Calculated properties

* (110)-oriented Ni4 Pt1 surface [I4/m, No. 87], d$_{slab}$ = 4.0 Å: HSE06 calculated E$_{g}$ 0.00 eV
* Cd5Zn2S4Se3 [R3m], neutral Cd vacancy (site 5 of 5), 42-atom cell, from the pure elements: PET-OMat-S+D3(BJ) (machine-learned potential) energy of formation 2.48 eV
* (110)-oriented Ba1 Cu1 Ga2 Pd1 surface [P4/nmm, No. 129], d$_{slab}$ = 8.7 Å: HSE06 calculated E$_{g}$ 0.00 eV
* Co2 Si1 Zn1 [Fm$\bar{3}$m, No. 225], Ge dopant on a Si site ($\mathrm{Ge_{Si}}$), 1 of 8 replaced: PBEsol density of states within about 0.4 eV of the Fermi energy 0.609 states/eV per atom
* (100)-oriented Cd1 Mg2 Se5 Zn2 surface [Imm2, No. 44], d$_{slab}$ = 6.2 Å: LDA (remark: doubtful: it includes the strain energy of another functional's geometry) E$_{surf}$ 0.59 J m⁻²
* O1 Se1 Zn2 [I$\bar{4}$2d, No. 122]: HSE06 calculated smallest direct gap 1.780 eV
* ordered Zn$_{0.5}$Cd$_{0.5}$Te [P3m1, No. 156]: r2SCAN unit-cell parameter a 4.460 Å, length of lattice vector c 22.20 Å
* Pd3 Pt1 W2, (110)-oriented slab, thickness ≈ 9 Å, indices referred to the ordered cell: r2SCAN vacuum work function 5.14 eV
* InAlS3 [C2/m], neutral Al-on-In antisite, 30-atom cell: LDA calculated largest gap near E$_{F}$ 1.417 eV, calculated gap between the highest occupied and lowest unoccupied levels 1.417 eV
* Al1 La2 Mg1 [P4/mmm, No. 123], Zn dopant on an Al site ($\mathrm{Zn_{Al}}$), 1 of 8 replaced: r2SCAN substitution energy E$_{sub}$ 0.09 eV
* Ca1 In4 Ir4 Sr1 [Cmmm, No. 65]: rev-vdW-DF2 cell volume per atom 22.2 Å^3/atom
* (100)-oriented Al1 Ca1 Mg1 Zn2 surface [I$\bar{4}$m2, No. 119], d$_{slab}$ = 6.3 Å: r2SCAN vacuum work function 3.43 eV
* W2Mo3S6Se4 [Cm], neutral Mo vacancy (site 1 of 3), 30-atom cell, from the pure elements: HSE06+D3(BJ) (remark: doubtful: it includes the strain energy of another functional's geometry) energy of formation 7.40 eV
* Cs3KHf4Te8 [R3m]: PET-OMat-S (machine-learned potential) G$_{VRH}$ 17.09 GPa, VRH-averaged elastic modulus E 43.31 GPa, single-crystal elastic constant C11 49.84 GPa, single-crystal elastic constant C12 17.77 GPa, single-crystal elastic constant C13 21.60 GPa, single-crystal elastic constant C33 59.38 GPa
* (001)-oriented Au5 Sn4 surface [I4/m, No. 87], d$_{slab}$ = 8.1 Å: PBEsol E$_{surf}$ 0.60 J m⁻²
* Mo3 Re2 S10 [Cm, No. 8], nanosheet, 1 ML: PET-MAD-S 1.6 (machine-learned potential) (remark: doubtful: it includes the strain energy of another functional's geometry) E$_{form}$ -0.75 eV per atom